{"formula": "SrCuSnO4", "sg": "I4mm, tetragonal", "case": "in the unit cell of CaCuSnO4", "xc": "WC", "remark": "doubtful", "mean density of states in a window of roughly ±0.2 eV centred on E_F [states/eV per atom]": 0.107}
{"formula": "Sc2Ge2Se5", "sg": "P-3m1, trigonal", "xc": "GGA-PBE", "remark": "doubtful: it includes the strain energy of another functional's geometry", "formation energy per atom [eV atom⁻¹]": -0.99}
{"formula": "Pb2SnTiO6", "sg": "Pmm2", "xc": "GGA-PBE", "D_calc [g/cm3]": 7.551, "mean nearest-neighbour (NN) spacing [Å]": 2.040, "lattice parameter a [Å]": 3.872, "lattice parameter b [Å]": 7.742, "lattice parameter c [Å]": 4.967, "mean Sn-site bond distance (CN = 5) [Å]": 2.047}
{"formula": "Pb2Sn4S3Se3", "sg": "Pm", "case": "-1% uniaxial strain along [001]", "xc": "HSE06@PBE", "remark": "doubtful: the step to a band edge, which was taken from another method's bands, may not hold here", "calculated energy gap [eV]": 0.37}
{"formula": "CaPbHf2O6", "sg": "Pmm2", "xc": "WC", "calculated direct band gap [eV]": 3.209}
{"formula": "CsRbAl2BrCl5", "sg": "Imm2", "xc": "GGA-PBEsol", "formation energy per atom [eV atom⁻¹]": -1.53}
{"formula": "ordered ZnGe0.5Si0.5N2", "sg": "Pc, monoclinic", "xc": "GGA-PBEsol", "average electron effective mass [m₀]": 0.26}
{"formula": "CoCu", "sg": "P-6m2", "case": "+0.75% biaxial strain in the (10-10) plane", "xc": "GGA-PBE", "mean density of states in a window of roughly ±0.2 eV centred on E_F [states/eV per atom]": 0.876, "mean Fermi velocity ⟨v_F⟩ [10⁵ m/s]": 3.520, "spin polarization near the Fermi level [%]": -62.93, "largest atomic spin magnetic moment [Bohr magnetons]": 1.693}
{"formula": "TiNbO4", "sg": "P-4m2", "case": "at 1.5 GPa", "xc": "GGA-PBEsol", "total magnetic moment per atom [μB per atom]": 0.15}
{"formula": "InP", "case": "under biaxial strain of -1% in the (001) plane", "xc": "WC", "average electron effective mass [m₀]": 0.03, "experiment": "unstrained InP (cubic, F-43m): electron mass = 0.08 m_e"}
{"formula": "InTe", "sg": "P63/mmc, hexagonal", "xc": "DFT-LDA", "mean density of states in a window of roughly ±0.2 eV centred on E_F [states/eV per atom]": 0.306, "mean Fermi velocity ⟨v_F⟩ [10⁵ m/s]": 8.510, "arithmetic mean of the Voigt and Reuss shear moduli [GPa]": 24.95, "VRH-averaged elastic modulus E [GPa]": 64.21, "total energy with respect to the R3m structure [meV/atom]": 0.04, "Poisson's ratio (Voigt–Reuss–Hill average)": 0.287}
{"formula": "ordered Mg0.5Cd0.5HfO3", "sg": "R3, rhombohedral", "xc": "DFT-LDA", "mean atomic volume [Å³ per atom]": 11.8}